Within vdW-DF2, AsH₃ on an otherwise clean Co(0001) surface (molecularly adsorbed at 1.19 per nm²) (remark: at best metastable, as a reacted form is lower in r2SCAN+rVV10) is found to have a minimum As-Co distance between adsorbate As and surface Co of 2.46 Å.